| Crystal | Case | Functional | Remark | (0/-1) charge transition level above the VBM of 4H-SiC [eV] |
|---|---|---|---|---|
| Si vacancy with added 3 H near the interface of SiO2 on the polar faces of 4H-SiC | interface 1 (SiO2 on the silicon face, (0001), of 4H-SiC), 3.2 Å into the 4H-SiC | HSE06 | one site in one model; this method missed its lab check | 1.39 |